Calculated properties

surface dissociation step SiH3I* + * → SiH3* + I* on Co/Si-terminated CoSi(100) by r²SCAN+rVV10//rev-vdW-DF2 (remark: not checked against measurements; the slab's lower magnetic state isn't used) => reaction energy (each species adsorbed separately) -0.18 eV
the reaction PH* → H* + P* on Ni/Si-terminated NiSi(111) by RPBE//rev-vdW-DF2 (remark: not checked against measurements) => reaction energy (each species adsorbed separately) -0.84 eV
amorphous Al2O3 with 7.2 OH per nm², reaction O-H* + MoCp2H2 → O-MoH2(C5H5)* + CpH (MoCp2H2 = bis(cyclopentadienyl)dihydridomolybdenum) at a full inhibitor layer of acetic acid (bound by AcOH + OH* → C2H3O2* + H2O; 5.4 per nm²), less one molecule per cell,, 1.11 nm² cell by HSE06-D3(BJ)//r²SCAN+rVV10 (remark: not checked against measurements; one patch of a glass that a learned potential made; the reference layer relaxed to a lower form; the separated products may be too high; the slab has a lower form) => reaction energy (from the separated reactants to the separated products) 1.63 eV
Ti(C6H6)(NH2)* fragmentation step giving Ti(NH2)* + C6H6* on a TiN(100) slab with an N/Ti mixed termination by r²SCAN+rVV10//rev-vdW-DF2 (remark: this method puts whole depositions too far uphill) => reaction energy (each species adsorbed separately) 1.72 eV
amorphous HfO2 with 6.7 OH/nm², reaction [C6H13S]* + HfCl4 → Cl* + [C6H13S]HfCl3 at a full inhibitor layer of hexanethiol (bound by HexSH + OH* → C6H13S* + H2O; 4.2 per nm²), less one molecule per cell,, 1.19 nm² periodic slab model by optB88-vdW//r²SCAN+rVV10 (remark: not checked against measurements; in the adsorbed product the ligand only bridges to the surface; one patch of a glass that a learned potential made) => reaction energy (from the separated reactants to the adsorbed products) -1.25 eV
the reaction Zn(C2H5)* + MoF6* → Zn(C2H5)F* + MoF5* on Mo(110) by rev-vdW-DF2 (remark: this method puts whole depositions too far uphill; an adsorbed state has a lower form, perhaps behind a barrier) => reaction energy (each species adsorbed separately) -1.46 eV
clean platinum (111) surface, reaction RuCpEt(CO)2 → Ru(C5H5)(CO)2* + Et* (RuCpEt(CO)2 = dicarbonyl(cyclopentadienyl)(ethyl)ruthenium), 1.07 nm² periodic slab model by optB88-vdW//r²SCAN+rVV10 (remark: not checked against measurements; its electronic state is in doubt) => reaction energy (from the separated reactants to the adsorbed products) -3.13 eV
CHNH2_ads → CHNH_ads + H_ads on silicon-terminated Mo3Si(110) by RPBE//rev-vdW-DF2 (remark: not checked against measurements) => reaction energy (each species adsorbed separately) 0.49 eV
the reaction Ti(CH2)Cl3* → TiCl3* + CH2* on Si-terminated C49-TiSi2(021) (axes a < c < b) by r²SCAN+rVV10//rev-vdW-DF2 (remark: this method puts whole depositions too far uphill; the surface itself rearranges) => reaction energy (each species adsorbed separately) -0.44 eV
Si(100)-(2×1), with one H on each dimer atom, reaction [C4H9O3P]H* + HfCl4 → [C4H9O3P]HfCl3* + HCl at a full inhibitor layer of butylphosphonic acid (bound by BuPO3H2 + H* → PC4H10O3* + H2; 5.1 per nm²), less one molecule per cell,, 1.18 nm² cell by rev-vdW-DF2//r²SCAN+rVV10 (remark: not checked against measurements) => reaction energy (from the separated reactants to the separated products) 0.55 eV
monolayer MoS2, with one top S in 16 missing, etch step O3(g) → O (on 3 Mo) + O2 (near the surface, with no covalent bond to it) (O3 breaking its O-O bond), in-plane supercell area: 1.40 nm2 by rev-vdW-DF2//r²SCAN+rVV10 (remark: not checked against measurements) => reaction energy (from the separated reactants to the product) -5.66 eV
WO2I* → WOI* + O* on W(110) by RPBE//rev-vdW-DF2 (remark: this method puts whole depositions too far uphill) => reaction energy (each species adsorbed separately) -1.10 eV
formation of HCl* and Zn* from ZnCl* and H* on Rh(111) by optB88-vdW//rev-vdW-DF2 (remark: this method puts whole depositions too far uphill) => reaction energy (each species adsorbed separately) 1.27 eV
the reaction CCHCHCHC* → CHCHCHC* + C* on Ru/Si-terminated CsCl-type RuSi(110) by r²SCAN+rVV10//rev-vdW-DF2 (remark: not checked against measurements) => reaction energy (each species adsorbed separately) 0.60 eV
dissociation of adsorbed cyclo[C(CH2CH3)(SiH3)CHCHCHCH] into adsorbed EtCp and SiH3 on the Si-terminated IrSi(011) surface (lattice parameters b < a < c) by r²SCAN+rVV10//rev-vdW-DF2 (remark: not checked against measurements) => reaction energy (each species adsorbed separately) -1.32 eV
bare Cu2O(111), etch step HBr(g) → Br (on 1 Cu) + H (on 1 O) (HBr splitting its H-Br bond, starting over Cu and O), 1.24 nm² cell by rev-vdW-DF2//r²SCAN+rVV10 (remark: not checked against measurements; the surface is metastable, as it has a lower form) => reaction energy (from the separated reactants to the product) -1.85 eV